r²SCAN+rVV10 run on HfTe4 (P4/mcc) finished: phonon MFP at 50% of cumulative κL at 300 K from the Boltzmann transport equation with r2SCAN = 47.0 nm, r2SCAN BTE 4ph share of heat-carrying phonon scattering at T = 300 K = 3.0 %
r2SCAN run on GaSb (110) surface finished: γ_surf = 0.57 J m⁻²